## Al segregated at the Σ3 (112)[1-10] symmetric tilt grain boundary in fcc Cu, areal solute density 1/0.63 nm⁻²
r²SCAN results
remark: this method missed its lab check
lowest segregation energy, referenced to a substitutional site in bulk Cu (negative values favour segregation): -0.09 eV